1. Ga2GeSe (I-42d): r2SCAN formation energy -0.4 eV atom⁻¹
2. ScTaGe (P4/nmm): r2SCAN formation energy -0.7 eV atom⁻¹
3. padmaite (BiPdSe): r²SCAN+rVV10 formation energy -0.4 eV atom⁻¹
4. FeCuAl (P4/nmm): r2SCAN formation energy -0.2 eV atom⁻¹
5. Ta5Mn3 (P4/mmm): revTPSS formation energy -0.2 eV atom⁻¹
6. yttrium tetraboride (YB4) (P4/mbm): r2SCAN formation energy -0.7 eV atom⁻¹ [expt.: formation enthalpy -261.7 kJ/mol (UB4 type, 298 K, reaction calorimetry with Pt)]
7. ordered CdTe0.5S0.5 (R3m): HSE06+D3 formation energy -0.6 eV atom⁻¹
8. Ho3O2Se (P-3m1): r2SCAN formation energy -2.6 eV atom⁻¹